Computed values

At the HSE06 level, the (110) surface of PdZn8 in I4/mmm (11.5 Å film) shows a near-Fermi-level density of states (DOS, window half-width ≈ 0.2 eV) of 0.228 states/eV per atom.
At the PBEsol level, GaAgSc in P-62m, hexagonal shows a near-Fermi-level density of states (DOS, window half-width ≈ 0.2 eV) of 0.468 states/eV per atom.